| Compound | Case | Functional | Remark | Result |
|---|---|---|---|---|
| GeS₂ in non-crystalline form | reaction S-S + HCl → S-Cl + H-S of one molecule with one S-S bond, at one 2.06 Å bond picked for a low product, with the attacked S bonded to 1 S and 1 Ge, and the leaving S to 1 S and 1 Ge at an angle of 114° to the bond | r2SCAN+rVV10 | this method missed its lab check on reaction energies; a learned potential made the glass | Gibbs free energy of reaction at 25 °C with each gas at 1 bar 0.18 eV; Gibbs free energy of reaction at 400 °C with each gas at 1 bar 0.69 eV; Gibbs free energy of reaction at 900 °C with each gas at 1 bar 1.33 eV |
| La₂Si₂O₇ in non-crystalline form | reaction La-O + NH3 → La-NH2 + H-O of one molecule with one La-O bond, one scissile bond of 2.36 Å selected for a low-lying transition state, with 7 O around the target La and 3 La around the leaving O, whose other bonds are at 109° and 110° to it | r2SCAN+rVV10 | this method missed its lab check on reaction energies; a learned potential made the glass; other bonds change too; the search is unsure in glasses with a metal; the attacked bond doesn't fully break | Gibbs free energy of reaction at 25 °C with each gas at 1 bar 0.04 eV; Gibbs free energy of reaction at 400 °C with each gas at 1 bar 0.64 eV; Gibbs free energy of reaction at 900 °C with each gas at 1 bar 1.39 eV |
| amorphous SiBCN (hydrogen content 8 at.%, cell composition Si₂₈B₂₄N₅₄C₈H₁₀) | reaction B-C + HBr → B-Br + H-C of one molecule with one B-C bond, for a single 1.63 Å bond selected for its low transition-state energy, attacked B coordinated by 2 N and 1 C, leaving C by 3 B and 1 Si at 99°, 117° and 120° to that bond | r2SCAN+rVV10 | this method missed its lab check on reaction energies; the glass is a bond-switching model; this glass's gap and easiest reactions may be those of defects; the molecule splits at another bond first | Gibbs free energy of reaction at 25 °C with each gas at 1 bar 1.63 eV; Gibbs free energy of reaction at 400 °C with each gas at 1 bar 2.27 eV; Gibbs free energy of reaction at 900 °C with each gas at 1 bar 3.10 eV |
| TiSi₂O₆ in non-crystalline form | reaction Ti-O + NH3 → Ti-NH2 + H-O of one molecule with one Ti-O bond, one 1.82 Å bond chosen for a low-energy saddle point, first coordination shell 6 O around the attacked Ti and 1 Si + 1 Ti around the leaving O, whose bond angle is 140° | r2SCAN+rVV10 | this method missed its lab check on reaction energies; a learned potential made the glass; other bonds change too; the search is unsure in glasses with a metal; the attacked bond doesn't fully break | Gibbs free energy of reaction at 25 °C with each gas at 1 bar 0.01 eV; Gibbs free energy of reaction at 400 °C with each gas at 1 bar 0.68 eV; Gibbs free energy of reaction at 900 °C with each gas at 1 bar 1.51 eV |
| HfAl₂O₅ in non-crystalline form | reaction Hf-O + HCl → Hf-Cl + H-O of one molecule with one Hf-O bond, at one 3.89 Å bond picked for a low transition state and for a low product, with the attacked Hf bonded to 6 O, and the leaving O to 1 Al and 2 Hf at angles of 64°, 67° and 134° to the bond | r2SCAN+rVV10 | this method missed its lab check on reaction energies; a learned potential made the glass; other bonds change too; the search is unsure in glasses with a metal; the molecule falls apart with no barrier; the attacked bond doesn't fully break; counted from a lower form of the glass | Gibbs free energy of reaction at 25 °C with each gas at 1 bar -0.16 eV; Gibbs free energy of reaction at 400 °C with each gas at 1 bar 0.45 eV; Gibbs free energy of reaction at 900 °C with each gas at 1 bar 1.25 eV |
| amorphous SiOCN (hydrogen content 11 at.%, cell composition Si₄₀O₄₀N₁₈C₁₀H₁₄) | reaction Si-N + H2S → Si-SH + H-N of one molecule with one Si-N bond, single site selected for low ETS, d(Si–N) = 1.72 Å, attacked Si bonded to 1 O + 3 N, leaving N to 1 H + 2 Si at θ = 116°, 116° from this bond | r2SCAN+rVV10 | this method missed its lab check on reaction energies; the glass is a bond-switching model; the attacked bond doesn't fully break | Gibbs free energy of reaction at 25 °C with each gas at 1 bar 0.60 eV; Gibbs free energy of reaction at 400 °C with each gas at 1 bar 1.21 eV; Gibbs free energy of reaction at 900 °C with each gas at 1 bar 1.99 eV |
| Si₄₀O₇₀ model of amorphous SiOₓ with x = 1.75 | reaction Si-O + HCl → Si-Cl + H-O of one molecule with one Si-O bond, attack on Si bonded to 3 O and 1 Si, at one 1.65 Å bond chosen for a low-energy TS, the leaving O linking 2 Si at 146° | r2SCAN+rVV10 | this method missed its lab check on reaction energies; the glass is a bond-switching model | Gibbs free energy of reaction at 25 °C with each gas at 1 bar 0.45 eV; Gibbs free energy of reaction at 400 °C with each gas at 1 bar 1.02 eV; Gibbs free energy of reaction at 900 °C with each gas at 1 bar 1.74 eV |
| SrTiO₃ in non-crystalline form | reaction Ti-O + HF → Ti-F + H-O of one molecule with one Ti-O bond, one site chosen for a low-lying TS, bond length 1.8 Å, attacked Ti neighbors: 5 O, leaving O neighbors: 1 Ti + 3 Sr, angles to the bond: 100°, 100°, 106° | r2SCAN+rVV10 | this method missed its lab check on reaction energies; a learned potential made the glass; other bonds change too; the search is unsure in glasses with a metal; the molecule falls apart with no barrier; the attacked bond doesn't fully break | Gibbs free energy of reaction at 25 °C with each gas at 1 bar -1.21 eV; Gibbs free energy of reaction at 400 °C with each gas at 1 bar -0.64 eV; Gibbs free energy of reaction at 900 °C with each gas at 1 bar 0.08 eV |
| Ga₂O₃ in non-crystalline form | reaction Ga-O + HF → Ga-F + H-O of one molecule with one Ga-O bond, one scissile bond of 1.84 Å selected for a low-lying transition state, with 4 O around the target Ga and 3 Ga around the leaving O, whose other bonds are at 94° and 118° to it | r2SCAN+rVV10 | this method missed its lab check on reaction energies; a learned potential made the glass; other bonds change too; the search is unsure in glasses with a metal; the attacked bond doesn't fully break | Gibbs free energy of reaction at 25 °C with each gas at 1 bar -0.50 eV; Gibbs free energy of reaction at 400 °C with each gas at 1 bar 0.05 eV; Gibbs free energy of reaction at 900 °C with each gas at 1 bar 0.76 eV |
| Si₄₄O₆₆ model of amorphous SiOₓ with x = 1.5 | reaction Si-O + H2 → Si-H + H-O of one molecule with one Si-O bond, attack on Si bonded to 2 O and 2 Si, at one 1.66 Å bond chosen for a low-energy TS, the leaving O linking 2 Si at 147° | r2SCAN+rVV10 | this method missed its lab check on reaction energies; the glass is a bond-switching model | Gibbs free energy of reaction at 25 °C with each gas at 1 bar 1.49 eV; Gibbs free energy of reaction at 400 °C with each gas at 1 bar 1.95 eV; Gibbs free energy of reaction at 900 °C with each gas at 1 bar 2.56 eV |
| Si₄O₅N₂ in non-crystalline form | reaction Si-O + HBr → Si-Br + H-O of one molecule with one Si-O bond, at a typical Si–O–Si linkage of 93°, breaking bond 1.66 Å, target Si bonded to 3 O and 1 N, leaving O to 2 Si | r2SCAN+rVV10 | this method missed its lab check on reaction energies; a learned potential made the glass; the attacked bond doesn't fully break | Gibbs free energy of reaction at 25 °C with each gas at 1 bar 1.84 eV; Gibbs free energy of reaction at 400 °C with each gas at 1 bar 2.42 eV; Gibbs free energy of reaction at 900 °C with each gas at 1 bar 3.16 eV |
| organosilicate glass (SiCOH) with one methyl group to three Si (modelled as Si30C10O55H30) | reaction Si-CH3 + HBr → Si-Br + CH4 of one molecule with one Si-CH3 bond, at one 1.84 Å bond picked for a low product, with the attacked Si bonded to 3 O and 1 C, and the leaving C to 3 H and 1 Si at angles of 111°, 111° and 111° to the bond | r2SCAN+rVV10 | this method missed its lab check on reaction energies; the glass is a bond-switching model | free energy change of the reaction at 25 °C with the by-product evolved as gas and every gaseous species at 1 bar -0.89 eV; free energy change of the reaction at 400 °C with the by-product evolved as gas and every gaseous species at 1 bar -0.85 eV; free energy change of the reaction at 900 °C with the by-product evolved as gas and every gaseous species at 1 bar -0.76 eV |
| GeO₂ in non-crystalline form | reaction Ge-O + HCl → Ge-Cl + H-O of one molecule with one Ge-O bond, single typical site: bond length 1.75 Å, Ge under attack with 4 O neighbors, departing O with 2 Ge neighbors and a bond angle of 126° | r2SCAN+rVV10 | this method missed its lab check on reaction energies; a learned potential made the glass | Gibbs free energy of reaction at 25 °C with each gas at 1 bar 0.96 eV; Gibbs free energy of reaction at 400 °C with each gas at 1 bar 1.49 eV; Gibbs free energy of reaction at 900 °C with each gas at 1 bar 2.16 eV |
| BPSG oxide with atomic ratios B/Si = 3/14 and P/Si = 2/14 (simulation cell Si₂₈B₆P₄O₇₅) | reaction P-O + CH3OH → P-OCH3 + H-O of one molecule with one P-O bond, one site selected for a low-lying product, d(P–O) = 1.57 Å, ∠P–O–Si = 151°, attacked P with 4 O neighbors, leaving O with 1 P and 1 Si | r2SCAN+rVV10 | this method missed its lab check on reaction energies; the glass is a bond-switching model | Gibbs free energy of reaction at 25 °C with each gas at 1 bar -0.20 eV; Gibbs free energy of reaction at 400 °C with each gas at 1 bar 0.51 eV; Gibbs free energy of reaction at 900 °C with each gas at 1 bar 1.40 eV |